Calculated properties

Within PBE0, LiYF4 in I4_1/a, tetragonal is found to have a calculated band gap of 11.06 eV. In experiments on it, the optical gap is 10.7 eV (single crystal, reflection spectra). beta-NaBH4 in P4_2/nmc, tetragonal was studied in r²SCAN0, where its calculated band gap equals 8.66 eV.